First-principles data

PET-OMat-S (machine-learned potential) gives VNbC (space group P2/m) a mean atomic volume of 12.6 A^3/atom.
DFT (PBE) gives Mg2TlAl (space group F-43m) an E_f of 0.14 eV atom⁻¹.